First-principles data

DFT (r2SCAN) predicts that SnP [I4mm] has an enthalpy of formation of 0.0 eV/atom.
r2SCAN+U predicts that FeTaO4 [P2/c] has an enthalpy of formation of -2.6 eV/atom.
DFT (r2SCAN) predicts that Nb2V2C3 [C2/m] has an enthalpy of formation of -0.7 eV/atom.
r2SCAN+rVV10 gives PrRbTe4 [P4/nbm] an enthalpy of formation of -1.1 eV/atom.